First-principles data

compound, symmetry, system, lab value, theory, remark, result
Pb3ZrSc2B4, "P-6m2, No. 187", -, -, r2SCAN meta-GGA, -, mass per unit volume 8.42 g/cm3; formation energy ΔEcp relative to the most competing phases 100 meV/atom; cohesion energy 5.30 eV atom⁻¹; DOS at EF 0.40 per eV per atom
Al5As3S3, P21, -, -, r2SCAN+rVV10, -, theoretical E_gap 2.73 eV
IrMgBa, "P4/nmm, No. 129", -, -, r2SCAN+rVV10, -, formation enthalpy -0.22 eV atom⁻¹
TaMn2Si, "Fm-3m, No. 225", -, -, r2SCAN+rVV10, -, formation enthalpy -0.30 eV atom⁻¹
MoSr3O6, "R-3, No. 148", -, -, r2SCAN meta-GGA, -, volume 15.9 Å^3/atom
Ba3Sr3CuSb2, P-62m, (10-10) surface, -, r2SCAN meta-GGA, -, surface energy σ 0.44 J m-2
PtLa6Br10, "P-1, No. 2", -, -, r2SCAN+rVV10, -, total magnetic moment per atom 0.00 μ_B/atom
V2O5, "P1, No. 1", -, V2O5 (Pmmn): formation enthalpy -1552 kJ/mol (298 K), r2SCAN+rVV10, -, formation enthalpy -2.46 eV atom⁻¹
ThBaO3, "R3c, No. 161", -, -, r2SCAN+rVV10, -, theoretical E_gap 4.36 eV
SnMgNaKSe4, "I-4, No. 82", -, -, r2SCAN+rVV10, -, total magnetic moment per atom 0.00 μ_B/atom
W4Fe2K3Cs9O24, "P-3m1, No. 164", -, -, r2SCAN+U, -, mass per unit volume 4.70 g/cm3; formation energy ΔEcp relative to the most competing phases 23 meV/atom
Ni7K2O14, "R-3, No. 148", -, -, r2SCAN+U+rVV10, -, total magnetic moment per atom 0.00 μ_B/atom
(310)-oriented InCl surface, "I-42m, No. 121", -, -, r2SCAN+rVV10, -, surface energy σ 0.27 J m-2
TiO2-OI, -, -, density 4.133 g/cm³ (brookite); TiO2 (phase not stated): cohesive energy 6.45 eV per atom (heats of formation), r2SCAN meta-GGA, -, mass per unit volume 4.61 g/cm3; formation energy ΔEcp relative to the most competing phases 56 meV/atom; cohesion energy 6.73 eV atom⁻¹
Ta2SnPbS4, "R3m, No. 160", -, -, r2SCAN+rVV10, -, volume 21.4 Å^3/atom
InW3Te3, P63/m, -, -, r2SCAN+rVV10, -, total magnetic moment per atom 0.00 μ_B/atom
Ir2ZrHfSb2, "P-4m2, No. 115", -, -, r2SCAN meta-GGA, -, bulk elastic modulus 166 GPa
Zn2Pt6Ni, "I4/mmm, No. 139", -, -, r2SCAN meta-GGA, the magnetic order is undecided, total magnetic moment per atom 0.20 μ_B/atom
(310)-oriented Cd3MgSe4 surface, "P-43m, No. 215", -, -, r2SCAN+rVV10, perhaps lowered by a distortion, surface energy σ 0.63 J m-2
L12 Rh3Ta, -, -, -, r2SCAN meta-GGA, -, formation enthalpy -0.65 eV atom⁻¹
Zn2CuTmO4, "P-3m1, No. 164", -, -, r2SCAN meta-GGA, 4f moments left out, total magnetic moment per atom 0.00 μ_B/atom
Mo2HfO8, "P213, No. 198", -, -, r2SCAN meta-GGA, -, bulk elastic modulus 90 GPa
Al16InNi31Hf16, "I-4m2, No. 119", -, -, r2SCAN meta-GGA, -, theoretical E_gap 0.00 eV
Ga2Te3, C2221, -, "Ga2Te3 (defect zincblende, F-43m): band gap 1.35 eV", HSE06 hybrid DFT, -, theoretical direct band gap 1.04 eV; theoretical Eg (with SOC) 0.87 eV